First-principles data

PBEsol predicts that tetragonal Hf3Ti2O10 [I4/mmm] has a ΔHf of -3.31 eV atom⁻¹. revTPSS gives ThCr2Si2-type LaPd2As2 (remark: doubtful: it includes the strain energy of another functional's geometry) a ΔHf of -0.93 eV atom⁻¹. PBEsol predicts that tetragonal PtGe3Se3Te [P4/mmm] has a ΔHf of -0.15 eV atom⁻¹. SevenNet-0 (machine-learned potential) gives tetragonal HfPtS4 [P-4m2] a ΔHf of -0.62 eV atom⁻¹. SevenNet-l3i5 (machine-learned potential) predicts that alpha-lead(II) oxide (remark: doubtful: it includes the strain energy of another functional's geometry) has a ΔHf of -1.12 eV atom⁻¹. In experiments on PbO (P4/nmm), the formation enthalpy is -219 kJ/mol (α, tetragonal). WC predicts that cubic LiMgAuSn [F-43m] has a ΔHf of -0.45 eV atom⁻¹. PBEsol gives CsLiNb2Se6 [R32] a ΔHf of -0.73 eV atom⁻¹. PBE gives trigonal In3Al3N5P [P3m1] a ΔHf of -0.39 eV atom⁻¹. RPBE predicts that tetragonal CoNiCu2 [P4mm] (remark: doubtful: it includes the strain energy of another functional's geometry) has a ΔHf of 0.09 eV atom⁻¹. PBEsol gives SrLa2Sn3O9 [P-3m1] a ΔHf of -2.22 eV atom⁻¹. LDA gives cubic Ga4N [P-43m] a ΔHf of 0.14 eV atom⁻¹. PBEsol gives orthorhombic Sc2ZrO5 [Cmc21] a ΔHf of -3.60 eV atom⁻¹. SCAN predicts that SrAl2TiO6 [I-42m] has a ΔHf of -3.17 eV atom⁻¹. revPBE predicts that trigonal GeSi7C8 [P3m1] (remark: doubtful: it includes the strain energy of another functional's geometry) has a ΔHf of -0.14 eV atom⁻¹. PBE+U gives tetragonal Hg2NiF6 [P42/mnm] a ΔHf of -1.90 eV atom⁻¹. PBEsol predicts that cubic CaLaFeTiO6 [F-43m] (remark: doubtful) has a ΔHf of -2.85 eV atom⁻¹. PBE+U gives tetragonal FeBF5 [P4/n] a ΔHf of -2.94 eV atom⁻¹. r2SCAN predicts that trigonal Mn2BiBr [P3m1] (remark: doubtful: it includes the strain energy of another functional's geometry) has a ΔHf of -0.26 eV atom⁻¹. r2SCAN predicts that Na3H6TaO7 [R3] (remark: doubtful: it includes the strain energy of another functional's geometry) has a ΔHf of -1.74 eV atom⁻¹. PBEsol predicts that tetragonal CPb3 [P-4m2] has a ΔHf of 0.88 eV atom⁻¹. PET-OMat-S (machine-learned potential) gives β-tin nitride a ΔHf of 0.26 eV atom⁻¹. PBE gives SnSi2C3 [P3m1] (remark: doubtful: it includes the strain energy of another functional's geometry) a ΔHf of 0.27 eV atom⁻¹. PBE predicts that hexagonal Li2MgSn [P63/mmc] has a ΔHf of -0.32 eV atom⁻¹. PBE gives tetragonal CaPbRu2O6 [I-42m] a ΔHf of -1.37 eV atom⁻¹. PBEsol predicts that tetragonal MgSnO2 [P4/mmm] has a ΔHf of -1.33 eV atom⁻¹. r2SCAN+D3(BJ) predicts that trigonal In2AlP2Sb [P3m1] (remark: doubtful: it includes the strain energy of another functional's geometry) has a ΔHf of -0.27 eV atom⁻¹. SevenNet-0+D3(BJ) (machine-learned potential) gives monoclinic GeSiO4 [P2] a ΔHf of -2.27 eV atom⁻¹. PBEsol predicts that rhombohedral ScGaAl2O6 [R3] (R3 atomic arrangement with 38% mixed pairs) has a ΔHf of -2.94 eV atom⁻¹. LDA gives anatase-type zirconia a ΔHf of -3.81 eV atom⁻¹. In experiments on ZrO2 (α, monoclinic, P21/c), the formation enthalpy is -263.04 kcal/mol (single crystal, 298.15 K). PBE+U predicts that trigonal TlCoAlF6 [P321] has a ΔHf of -2.82 eV atom⁻¹. PBE predicts that orthorhombic Ti3Pt3Ge2Si [C222] has a ΔHf of -0.88 eV atom⁻¹. LAK gives monoclinic NiPt7Si8 [Pm] (remark: doubtful: it includes the strain energy of another functional's geometry) a ΔHf of -0.56 eV atom⁻¹.